Simulation summary

According to MACE-MPA-0 (machine-learned potential), monoclinic Zn2InAl3O8 (Cm) (uniaxial [100] strain of -1%) has a volume of 10.8 Å³/atom. According to PBEsol, Cu3Sn (P63/mmc) has a density of states within about 0.2 eV of the Fermi level of 0.248 states/eV per atom. According to LDA, Ga2InAl2N5 (R3m) (+1% biaxial strain in the (0001) plane) has a volume of 9.5 Å³/atom. According to PBE, rock-salt LaAs (Fm-3m) has a bulk modulus of 66 GPa. As measured, it has a bulk modulus of 92 GPa.